{"formula": "Be3(BO3)(CO3)(OH)", "sg": "P21", "xc": "HSE06", "calculated band gap [eV]": 7.43}
{"formula": "HfO2 (hafnium(IV) oxide)", "sg": "P42/nmc", "xc": "r2SCAN", "calculated band gap [eV]": 5.27, "experiment": "HfO2 (monoclinic, P21/c): band gap 5.7 eV"}
{"formula": "Ag2ZnSiS4", "sg": "P1", "xc": "HSE06 with spin-orbit coupling", "calculated band gap [eV]": 2.99, "experiment": "Ag2ZnSiS4 (monoclinic, Pc): band gap 3.28 eV (direct)"}
{"formula": "Y2Pt3Si", "sg": "P-1", "xc": "r2SCAN", "calculated band gap [eV]": 0.00}